DFT results

DFT-HSE06 gives interstitial oxygen near the interface between amorphous HfO2 and the underlying amorphous In2O3 (at a depth of 1.0 Å in amorphous In2O3 from interface 1, first shell of 1 Hf + 2 In for defect charge +2 and 2 Hf + 2 In for -2) (remark: one site in one model; a metastable level; the glass itself may hold the carrier; the defect moves or rebonds away from this site; not converged with the cell's size; its depth differs with its charge; this method missed its lab check) a thermodynamic transition level ε(-1/-2) relative to the valence band maximum of amorphous In2O3 of 1.26 eV, a trap depth below the conduction band of amorphous In2O3, -1/-2 transition of 0.78 eV, a thermodynamic transition level ε(-1/-2) relative to the valence band maximum of amorphous HfO2 of 1.54 eV and a trap depth below the conduction band of amorphous HfO2, -1/-2 transition of 4.01 eV.